Simulation summary

Formula	Symmetry	Functional	Remark	ΔH_mix relative to Rb₂CaCl₂I₂ (I4/mmm) and Rb₂CaBr₂I₂ (I4/mmm) [meV/atom]
Rb2CaBrClI2	Immm	r2SCAN+D3(BJ)	doubtful: the cell and its end members may not have kept one structure	0.733